DFT results

The reaction Hf(C2H5)* + 3 F* → Hf vacancy + HfF3(C2H5)(g) at a top Hf atom (originally bonded to 5 F and 1 O) on a-HfO2 surface, F surface density 6.7 nm⁻² (surface unit cell of 1.19 nm²) was studied in RPBE//r2SCAN+rVV10 (remark: not checked against measurements; one patch of a glass that a learned potential made; the surface is metastable, as it has a lower form), where its energy required for desorption of the etch product equals 1.36 eV. The reaction AlBr3* → Al vacancy + AlBr3(g) at a top Al atom (originally bonded to 3 O and 3 F) on fluorinated α-Al2O3 (0001) surface with an F coverage of 15.3 nm⁻² (surface unit cell of 1.37 nm²) was studied in ωB97M-V//r2SCAN+rVV10 (remark: not checked against measurements), where its energy required for desorption of the etch product equals 1.08 eV. The reaction Ga(acac)3* + 3 H* (on O) → Ga vacancy holding 3 H + Ga(acac)3(g) at a top Ga atom (originally bonded to 3 O) on bare (010) surface of β-Ga2O3 (surface unit cell of 1.37 nm²) was studied in r2SCAN+rVV10 (remark: not checked against measurements; crowded by its periodic images; the surface is metastable, as it has a lower form), where its energy required for desorption of the etch product equals 4.45 eV. The reaction SnCl4* → Sn vacancy + SnCl4(g) at a top Sn atom (originally bonded to 6 F) on (001) facet of SnF4 (surface unit cell of 1.65 nm²) was studied in RPBE//r2SCAN+rVV10 (remark: not checked against measurements; a state may be metastable), where its energy required for desorption of the etch product equals -0.67 eV. Within ωB97M-V//r2SCAN+rVV10, the reaction Zr(hfac)* + 3 F* → Zr vacancy + ZrF3(hfac)(g) at a top Zr atom (originally bonded to 6 F) on a-ZrF4 (surface unit cell of 1.39 nm²) (remark: not checked against measurements; one site of one small amorphous model) is found to have an energy required for desorption of the etch product of 3.16 eV. Within HSE06-D3(BJ)//r2SCAN+rVV10, the reaction Zn(THF)* + 2 Cl* → Zn vacancy + ZnCl2(THF)(g) at a top Zn atom (originally bonded to 4 Cl) on ZnCl2(100) (δ polymorph) (surface unit cell of 1.82 nm²) (remark: not checked against measurements) is found to have an energy required for desorption of the etch product of 2.48 eV. Within rev-vdW-DF2//r2SCAN+rVV10, the reaction Zr(acac)2* + 2 F* → ZrF2(acac)2(g) at the added Zr atom (originally bonded to 6 F) on β-ZrF4(100) + 1 ZrF4 unit (surface unit cell of 1.54 nm²) (remark: not checked against measurements) is found to have an energy required for desorption of the etch product of 2.27 eV. Within RPBE//r2SCAN+rVV10, the reaction Zn(Me2amd)2* + 2 H* (on O) → Zn vacancy holding 2 H + Zn(Me2amd)2(g) (Me2amd = N,N'-dimethylacetamidinate) at a top Zn atom (originally bonded to 3 O) on clean w-ZnO(10-10) (surface unit cell of 1.34 nm²) (remark: not checked against measurements; a state may be metastable; crowded by its periodic images) is found to have an energy required for desorption of the etch product of 1.45 eV. The reaction Ga(NMe2)* + 2 F* → Ga vacancy + GaF2(NMe2)(g) at a top Ga atom (originally bonded to 5 F) on GaF3(01-12), fivefold site (surface unit cell of 2.01 nm²) was studied in rev-vdW-DF2//r2SCAN+rVV10 (remark: not checked against measurements; a state may be metastable; a structure isn't fully relaxed; its electronic state is in doubt), where its energy required for desorption of the etch product equals 2.68 eV. The reaction Zr(acac)* + 3 F* → Zr vacancy + ZrF3(acac)(g) at a top Zr atom (originally bonded to already come out onto the surface, 6.4 Å from its site, and has 6 F) on ZrO2(-111) (monoclinic, fluorinated surface, 18.0 F/nm²) (restructured surface, 1.33 nm² supercell) was studied in HSE06-D3(BJ)//r2SCAN+rVV10 (remark: not checked against measurements; includes a rearrangement of the surface; the surface has many rebuilt forms, and lower ones may exist; the surface is metastable, as it has a lower form), where its energy required for desorption of the etch product equals 3.25 eV. Within RPBE//r2SCAN+rVV10, the reaction Ni(CNCH3)* + 2 Cl* → Ni vacancy + NiCl2(CNCH3)(g) at a top Ni atom (originally bonded to 5 Cl) on NiCl2(10-14) (1.44 nm² cell) (remark: not checked against measurements; another spin state is close in energy) is found to have an energy required for desorption of the etch product of 1.07 eV. Within RPBE//r2SCAN+rVV10, the reaction Al(Me2amd)2* + F* → Al vacancy + AlF(Me2amd)2(g) (Me2amd = N,N'-dimethylacetamidinate) at a top Al atom (originally bonded to 5 F) on alpha-AlF3 (01-12), 5-fold coordinated site (surface unit cell of 1.92 nm²) (remark: not checked against measurements; a state may be metastable) is found to have an energy required for desorption of the etch product of 1.09 eV. Within HSE06-D3(BJ)//r2SCAN+rVV10, the reaction Al(PMe3)2* + 3 F* → Al vacancy + AlF3(PMe3)2(g) at a top Al atom (originally bonded to 4 F and 2 O) on a-AlOF (restructured surface, 1.39 nm² supercell) (remark: not checked against measurements; a state may be metastable; one site of one small amorphous model) is found to have an energy required for desorption of the etch product of 3.89 eV. Within HSE06-D3(BJ)//r2SCAN+rVV10, the reaction In(OiPr)3* + 3 H* (on O) → In vacancy holding 3 H + In(OiPr)3(g) at a top In atom (originally bonded to 5 O) on clean In2O3(111) surface of the bixbyite phase (surface unit cell of 1.78 nm²) (remark: not checked against measurements; a state may be metastable) is found to have an energy required for desorption of the etch product of 4.47 eV. The reaction ZrH2* + 2 F* → Zr vacancy + ZrH2F2(g) at a top Zr atom (originally bonded to already come out onto the surface, 6.4 Å from its site, and has 6 F) on ZrO2(-111) (monoclinic, fluorinated surface, 18.0 F/nm²) (restructured surface, 1.33 nm² supercell) was studied in RPBE//r2SCAN+rVV10 (remark: not checked against measurements; includes a rearrangement of the surface; the surface has many rebuilt forms, and lower ones may exist; the surface is metastable, as it has a lower form), where its energy required for desorption of the etch product equals 0.36 eV. The reaction Zn(hfac)2* → Zn vacancy + Zn(hfac)2(g) at a top Zn atom (originally bonded to 5 F) on (110) facet of ZnF2 (surface unit cell of 1.65 nm²) was studied in RPBE//r2SCAN+rVV10 (remark: not checked against measurements; a state may be metastable; a structure isn't fully relaxed), where its energy required for desorption of the etch product equals -1.79 eV.